wurtzite BeO in P63mc, Ta on Be's site / DFT-HSE06 / distance from the Ta atom to its nearest neighbour, O (charge 0): 1.94 Å / displacement of the Ta atom from the lattice site (charge 0): 0.32 Å / distance from the Ta atom to its nearest neighbour, O (charge -1): 2.01 Å / displacement of the Ta atom from the lattice site (charge -1): 0.54 Å / distance from the Ta atom to its nearest neighbour, O (charge -3): 2.00 Å / displacement of the Ta atom from the lattice site (charge -3): 0.44 Å
orthorhombic disilicon dinitride oxide in Cmc21, #36, Ta_i center / DFT-r2SCAN (remark: this charge state isn't settled) / distance from the Ta atom to its nearest neighbour, O (charge +2): 2.20 Å